1. bare W(110) surface, surface W atom (bonded to 10 W, and to Si of the adsorbate; 0.1 Å above the adsorbate-free surface's top heavy atom) beside reacted SiH2I2 (split into SiH2 (on W) and 2 × I (on W)), surface coverage 0.88 nm⁻²: r2SCAN ΔSCF on r2SCAN+rVV10 geometries (remark: its lab check passed, but had no case like this; other products may be lower) Fermi-referenced W 4f7/2 XPS binding energy calibrated to a single measured peak 31.16 eV, ΔBE(W 4f7/2) vs. the substrate peak -0.23 eV, W 4f7/2 CLS in the initial-state approximation, relative to the substrate peak -0.07 eV, final-state (screening) contribution to the W 4f7/2 binding energy shift from the substrate line -0.16 eV